Computed values

According to HSE06, CaScPt2Al [I-4m2] has a near-Fermi-level density of states (DOS, window half-width ≈ 0.2 eV) of 0.395 states/eV per atom.
At the r2SCAN level, a (001) slab of Ni-Cu compound NiCu3 (about 13 Å thick ({10-10} on the underlying hexagonal axes)) shows a near-Fermi-level density of states (DOS, window half-width ≈ 0.2 eV) of 0.413 states/eV per atom.